Simulation summary

According to r²SCAN, BrGa$_{3}$Li$_{4}$O$_{12}$Si$_{3}$ (P-43n, no. 218) has a B/G ratio of 1.88, a longitudinal elastic wave velocity (v$_{l}$) of 5.66 km s⁻¹, a v$_{t}$ of 3.16 km s⁻¹, a Debye-averaged speed of sound of 3.51 km s⁻¹, a Debye temp. of 438 K and a theoretical minimum κ$_{L}$ of 1.2 W/(m·K).
According to r²SCAN, AlAu$_{6}$Y$_{2}$ (P-3m1, no. 164) (remark: metallic, and in good metals electrons carry most of the heat) has a B/G ratio of 6.43, a longitudinal elastic wave velocity (v$_{l}$) of 3.27 km s⁻¹, a v$_{t}$ of 1.17 km s⁻¹, a Debye-averaged speed of sound of 1.33 km s⁻¹, a Debye temp. of 146 K and a theoretical minimum κ$_{L}$ of 0.42 W/(m·K).